Within LDA, TaMo₄ in I4/m is found to have a near-Fermi-level density of states (DOS, window half-width ≈ 0.4 eV) of 0.527 states/eV per atom.
Within PBEsol, LuTi₂Ir₂ in I4/mmm is found to have an enthalpy of formation of -0.75 eV per atom.
cubic BAs in F-43m was studied in r2SCAN, where its hole eff. mass (directional harmonic avg.) equals 0.218 m_e and its median energy of optical transitions equals 5.993 eV.
CuCNS in P6₃mc was studied in r2SCAN, where its CBM effective mass equals 0.76 m_e.
FeRuN₄ in P2/m (SL with (m, n) = (1, 1)) was studied in r2SCAN, where its mean atomic volume equals 8.3 Å^3/atom.
Within AM05, RuBC in P2₁/m (SL with (m, n) = (2, 2)) is found to have a near-Fermi-level density of states (DOS, window half-width ≈ 0.4 eV) of 0.421 states/eV per atom.
Within HSE06, Sc₂Ag₂Cu₂InGa in P-4m2 (SL with (m, n) = (1, 1)) is found to have an enthalpy of formation of -0.34 eV per atom.
ScAgCuGa in F-43m was studied in HSE12, where its highest Gamma-point phonon wavenumber of the calculated cell equals 236.9 cm-1 and its Hill-averaged Poisson ratio equals 0.366.
Within PBEsol, Ag₂Zn₂InGa in Pm is found to have an enthalpy of formation of 0.03 eV per atom.
SrNiRuSiGe in Imm2 (3 + 3 superlattice) was studied in SevenNet-0 (machine-learned potential), where its mean atomic volume equals 18.5 Å^3/atom.
Ni₄InSb in F-43m was studied in vdW-DF-cx, where its enthalpy of formation equals 0.07 eV per atom.
Hf2Zr2CuZnGa2 in R-3m (2 + 2 superlattice) was studied in SevenNet-0 (machine-learned potential), where its elastic constant C11 equals 140.6 GPa, its elastic constant C12 equals 105.8 GPa, its elastic constant C13 equals 96.16 GPa, its elastic constant C33 equals 155.3 GPa, its elastic constant C44 equals 7.81 GPa and its highest Gamma-point phonon wavenumber of the calculated cell equals 154.0 cm-1.